{"formula": "amorphous SiO2 with 4.1 OH per nm²", "case": "CF3COOH adsorbed, 1.45 nm² cell", "xc": "transition-state theory on HSE06-D3(BJ)//r²SCAN+rVV10", "remark": "not checked against measurements; one patch of a glass that a learned potential made; the slab has a lower form", "Arrhenius activation energy of molecular desorption at 250 °C [eV]": 0.87, "log10 of the molecular desorption rate constant in s⁻¹ at 150 °C": 7.4, "log10 of the molecular desorption rate constant in s⁻¹ at 250 °C": 9.4, "log10 of the molecular desorption rate constant in s⁻¹ at 350 °C": 10.7, "log10 of the molecular desorption rate constant in s⁻¹ at 450 °C": 11.7}
{"formula": "amorphous Si₂N₂O surface model with NH₂, OH and NH groups at respective areal densities of 1.7, 3.4 and 3.4 nm⁻²", "case": "(dimethylamino)trimethylsilane adsorbed, A = 1.18 nm² per cell", "xc": "transition-state theory on rev-vdW-DF2//r²SCAN+rVV10", "remark": "not checked against measurements; one patch of a glass that a learned potential made; the slab has a lower form", "Arrhenius activation energy of molecular desorption at 250 °C [eV]": 0.62, "log10 of the molecular desorption rate constant in s⁻¹ at 150 °C": 10.7, "log10 of the molecular desorption rate constant in s⁻¹ at 250 °C": 12.1, "log10 of the molecular desorption rate constant in s⁻¹ at 350 °C": 13.1}
{"formula": "bare Ru(0001)", "case": "HfCl4 adsorbed on a full inhibitor layer of butylamine (bound by BuNH2 → C4H10N* + ½ H2; 2.5 per nm²), less one molecule per cell,, 1.57 nm² cell", "xc": "transition-state theory on rev-vdW-DF2//r²SCAN+rVV10", "remark": "not checked against measurements; with estimated vibrations", "Arrhenius activation energy of molecular desorption at 250 °C [eV]": 2.48, "log10 of the molecular desorption rate constant in s⁻¹ at 150 °C": -11.9, "log10 of the molecular desorption rate constant in s⁻¹ at 250 °C": -6.3, "log10 of the molecular desorption rate constant in s⁻¹ at 350 °C": -2.5}
{"formula": "bare Pt(111) slab", "case": "HfCl4 adsorbed, A = 1.07 nm² per cell", "xc": "transition-state theory on rev-vdW-DF2//r²SCAN+rVV10", "remark": "this method missed its lab check on desorption; its electronic state is in doubt", "Arrhenius activation energy of molecular desorption at 250 °C [eV]": 1.39, "log10 of the molecular desorption rate constant in s⁻¹ at 150 °C": 0.6, "log10 of the molecular desorption rate constant in s⁻¹ at 250 °C": 3.7, "log10 of the molecular desorption rate constant in s⁻¹ at 350 °C": 5.9, "log10 of the molecular desorption rate constant in s⁻¹ at 450 °C": 7.4}